Calculated properties

- 1T-SiTe2: rMS-RPBEl (remark: doubtful) density of states within about 0.4 eV of the Fermi level 0.368 states/eV per atom
- V4W3Mn (P4/mmm): r2SCAN meta-GGA density of states within about 0.4 eV of the Fermi level 0.657 states/eV per atom
- Pd3Au12In (P4/mmm, No. 123), Fe_Pd (site 1 of 2), substitution level 1/6: r2SCAN+rVV10 density of states within about 0.4 eV of the Fermi level 0.367 states/eV per atom, spin polarisation near the Fermi level -17.66 %, net spin moment of the cell 3.467 μB, largest spin moment on one atom 3.448 μB
- ordered Sn0.375Si0.125Ge0.5 (Cm, No. 8), neutral V_Ge (site 1 of 8), calculated in a cell of 48 atoms: r2SCAN meta-GGA (remark: doubtful: a label or description may not fit the structure that was computed) density of states within about 0.4 eV of the Fermi level 0.160 states/eV per atom
- Nb2V3Fe (P63/mmc, No. 194): OFR2 density of states within about 0.4 eV of the Fermi level 1.012 states/eV per atom
- TiMoAuAl (Pmmm, No. 47), Nb_Ti, substitution level 1/8: DFT (PBEsol) density of states within about 0.4 eV of the Fermi level 0.614 states/eV per atom
- La3Ru2Zn9 (C2/m, No. 12), Sr_La (17-fold site), substitution level 1/6: r2SCAN+D3(BJ) density of states within about 0.4 eV of the Fermi level 0.595 states/eV per atom
- Mo3Si4 (I4/mmm, No. 139), neutral V_Mo (14-fold site), calculated in a cell of 35 atoms: HSE06 hybrid DFT density of states within about 0.4 eV of the Fermi level 0.214 states/eV per atom